Computed values

At the HSE06 level, Tl2PtBr4Cl2 [C2/m] shows a computed energy gap of 2.00 eV.